Calculated properties

According to r²SCAN, Hg solute at the Σ5(210)[001] STGB in fcc Al (solute on the roomiest Al site, 0.89 nm² of boundary per solute atom) (remark: this method missed its lab check) has an E_seg relative to a substitutional site in bulk Al (negative if bound) of -0.59 eV.